{"formula": "HfO2 in the polar orthorhombic phase (space group Pca2_1, No. 29) with uncompensated V_O on 3.12% of O sites", "case": "(111) film under -2% biaxial epitaxial strain, Hf32O62 cell", "xc": "r²SCAN+rVV10", "remark": "not checked against measurements", "direction-averaged clamped-strain static permittivity": 20.2, "static dielectric constant normal to the film at fixed strain": 21.4, "mean high-frequency relative permittivity": 5.09, "static dielectric constant along the long a axis at fixed strain": 18.2, "constant-strain static dielectric constant, b-axis component": 21.6, "κ along the polar axis c (static, fixed strain)": 20.9}